DFT results

[PET-OMat-S (machine-learned potential)] Sc2HfTl (space group P4/mmm): elastic constant C44 = 57.58 GPa, highest phonon frequency at q = 0 for the cell used in the calculation = 195.9 cm^-1, VRH Poisson's ratio = 0.247, polycrystalline longitudinal elastic wave velocity v_l = 3.760 km/s, v_t (polycrystal) = 2.180 km/s, Debye temperature from elastic constants = 252.1 K